Computed values

rVV10 gives a nanosheet of Pt3TeS5 (Cm, monoclinic) (2-layer-thick film) an energy of cleavage of 0.53 J/m2.